Simulation summary

PBE predicts that Ba2FeNbO6 (space group P4/mmm) has a density of states N(E) averaged over approximately E_F ± 0.2 eV of 0.248 states/eV per atom, a spin polarization P close to the Fermi level of -49.65 % and a largest atomic spin magnetic moment of 3.537 μB.
r2SCAN predicts that Zr5CN4 (space group C2/m) (biaxially strained by +3% in the (100) plane, cell otherwise fixed) has a density of states N(E) averaged over approximately E_F ± 0.2 eV of 0.294 states/eV per atom and an average in-plane normal stress (+ tensile, − compressive) of 15.96 GPa.
r²SCAN+rVV10 predicts that InAuB2C2 (space group P-3m1) (lattice fixed to that of InHgB2C2) has a density of states N(E) averaged over approximately E_F ± 0.2 eV of 0.320 states/eV per atom.
LDA gives MoReS3Se (space group P3m1) a density of states N(E) averaged over approximately E_F ± 0.2 eV of 0.605 states/eV per atom and a largest atomic spin magnetic moment of 0.023 μB.
r²SCAN+rVV10 gives ZrTiSiGe (space group Pmm2) a density of states N(E) averaged over approximately E_F ± 0.2 eV of 0.430 states/eV per atom.
LDA gives PtCu2Al (space group Cmmm) (lattice fixed to that of NiCu2Al) a density of states N(E) averaged over approximately E_F ± 0.2 eV of 0.354 states/eV per atom and an avg. Fermi velocity v_F of 7.030 10⁵ m/s.
MS2 gives RbLiAu2 (space group P4/mmm) (external pressure of 2 GPa) a density of states N(E) averaged over approximately E_F ± 0.2 eV of 0.220 states/eV per atom.
PBE predicts that TiCrCo4 (space group F-43m) (biaxially strained by -2.25% in the (001) plane, cell otherwise fixed) has a density of states N(E) averaged over approximately E_F ± 0.2 eV of 1.378 states/eV per atom, a spin polarization P close to the Fermi level of -16.96 %, a largest atomic spin magnetic moment of 2.182 μB, a strain energy of 14.55 meV per atom and an average in-plane normal stress (+ tensile, − compressive) of -9.242 GPa.
PBEsol gives Li2PdIn (space group F-43m) a density of states N(E) averaged over approximately E_F ± 0.2 eV of 0.370 states/eV per atom and an avg. Fermi velocity v_F of 8.846 10⁵ m/s.
LDA gives Na3Hg (space group Fm-3m) (external pressure of 1.5 GPa) a density of states N(E) averaged over approximately E_F ± 0.2 eV of 0.394 states/eV per atom and an avg. Fermi velocity v_F of 8.357 10⁵ m/s.
rev-vdW-DF2 predicts that Mn2SeTe (space group P-6m2) (biaxially strained by +0.8% in the (0001) plane) (remark: doubtful) has a density of states N(E) averaged over approximately E_F ± 0.2 eV of 0.113 states/eV per atom.
rev-vdW-DF2 predicts that TaWN2 (space group Pmm2) (biaxially strained by -3% in the (100) plane) has a density of states N(E) averaged over approximately E_F ± 0.2 eV of 0.395 states/eV per atom, an avg. Fermi velocity v_F of 5.561 10⁵ m/s, a strain energy of 48.25 meV per atom and an average in-plane normal stress (+ tensile, − compressive) of -25.95 GPa.